Simulation summary

| formula | symmetry | system | functional | remark | height of the highest saddle point above the substitutional configuration of the diffusing atom [eV] |
|---|---|---|---|---|---|
| cubic Ta | Im3̄m, No. 229 | Cu diffusing interstitially | PBEsol on r²SCAN geometries | the same calculation in r2SCAN missed its lab check | 3.09 |
| hexagonal Ti | P6₃/mmc, No. 194 | Co diffusing interstitially | PBEsol on r²SCAN geometries | the same calculation in r2SCAN missed its lab check; a lower path may be missing | 0.77 |
| cubic Nb | Im3̄m, No. 229 | Ru diffusing interstitially | RPBE on r²SCAN geometries | the same calculation in r2SCAN missed its lab check | 3.49 |